According to DFT-HSE06, the (11-20) surface of rhombohedral NiPtCoSi3 (R3m, #160) (3.7 Å film) (remark: doubtful: the cells may differ in a second way, such as a distortion that only some of them made, so their differences needn't come from the stated change) has a density of states within about 0.2 eV of the Fermi level of 0.460 states/eV per atom.
At the DFT-HSE06 level, cubic ZnCoIrZr (F-43m, #216) shows a density of states within about 0.2 eV of the Fermi level of 0.060 states/eV per atom.
According to DFT-r2SCAN, the (110) surface of orthorhombic RhYGe (Pnma, #62) (9.1 Å film) (remark: doubtful: the cells may differ in a second way, such as a distortion that only some of them made, so their differences needn't come from the stated change) has a density of states within about 0.2 eV of the Fermi level of 0.676 states/eV per atom.
At the DFT-HSE06 level, the (10-10) surface of trigonal In3Sb2 (P-3m1, #164) (12.7 Å film) (remark: doubtful) shows a density of states within about 0.2 eV of the Fermi level of 0.247 states/eV per atom.
According to r2SCAN+rVV10, the (010) surface of monoclinic FeY2C2 (C2/m, #12) (10.0 Å film) has a density of states within about 0.2 eV of the Fermi level of 0.417 states/eV per atom, a spin polarisation near the Fermi level of 9.59 % and a largest spin moment on one atom of 1.975 μB.
At the DFT-HSE06 level, the (100) surface of tetragonal CuNiNb6 (I4/mmm, #139) (6.9 Å film) shows a density of states within about 0.2 eV of the Fermi level of 0.818 states/eV per atom.
According to DFT-r2SCAN, the (11-20) surface of rhombohedral NbTa2VC4 (R-3m, #166) (6.2 Å film) has a density of states within about 0.2 eV of the Fermi level of 0.464 states/eV per atom.
At the DFT (LDA) level, the (110) surface of tetragonal CuMoZr2 (P4/mmm, #123) (7.1 Å film) shows a density of states within about 0.2 eV of the Fermi level of 1.127 states/eV per atom.